{"compound": "a-SiO₂ (4.1 OH/nm²)", "system": "reaction O-[C5H13O2Si]* + Hf(NEtMe)4 → O-Hf(NEtMe)3* + [C5H13O2Si]NEtMe (Hf(NEtMe)4 = tetrakis(ethylmethylamido)hafnium) at a full inhibitor layer of trimethoxy(propyl)silane (bound by Si(nPr)(OMe)3 + H* → SiC5H13O2* + CH4O; 2.8 per nm²), less one molecule per cell,, cell footprint 1.45 nm²", "method": "optB88-vdW//r2SCAN+rVV10", "remark": "not checked against measurements; one patch of a glass that a learned potential made; the slab has a lower form", "transition-state energy (relative to the separated reactants) [eV]": 0.80, "reaction energy (from the separated reactants to the adsorbed products) [eV]": 0.21, "reaction energy (from the separated reactants to the separated products) [eV]": -0.53}